Calculated properties

TiSnO4 [P2_1/c] by MACE-MPA-0 (machine-learned potential) (remark: doubtful: the cell and its end members may not have kept one structure) → ΔE_mix vs. Pa-3 SnO2 and Pa-3 TiO2 5.161 meV per atom
Ti3SnO8 [R-3] by DFT-PBE (remark: doubtful: the cell and its end members may not have kept one structure) → ΔE_mix vs. Pa-3 SnO2 and Pa-3 TiO2 4.523 meV per atom